| compound | system | functional | remark | surface stress component parallel to the 5.04 Å lattice vector (positive = tensile) [N/m] | τ⊥ (surface stress normal to the 5.04 Å cell edge, tension positive) [N/m] | shear surface stress along the 5.04 Å cell edge (absolute value) [N/m] |
|---|---|---|---|---|---|---|
| free-standing (110) slab of tetragonal (P42/nmc) HfO₂ with 6 cation layers | indexed on a 3.6 × 3.6 × 5.2 Å cell, with 1 H2O taken up on each face per 26 Å² cell | r²SCAN+rVV10 | not checked against measurements; it may have no barrier to the lower form; only metastable | 0.23 | 2.26 | 0.53 |